DFT results

compound, system, method, shortest adsorbate-surface Ru-Ru bond length [Å], minimum adsorbate–surface C–Ru distance [Å], longest C-C bond length in the adsorbate [Å], longest Ru-C bond length in the adsorbate [Å], longest Ru-H bond length in the adsorbate [Å], longest C-H bond length in the adsorbate [Å]
Ru(cyclo[CH2CHCHCHCHCH])(cymene) adsorbed on Ru(0001), cymene: p-cymene, rev-vdW-DF2, 2.37, 2.13, 1.54, 2.45, 1.92, 1.20